Within r2SCAN, a (0001)-oriented surface of Zr₃N₂ (zirconium nitride) (space group R-3c, #167) (5.2 Å film) is found to have an electronic DOS in a window of about ±0.2 eV centered on the Fermi energy of 0.948 states/eV per atom.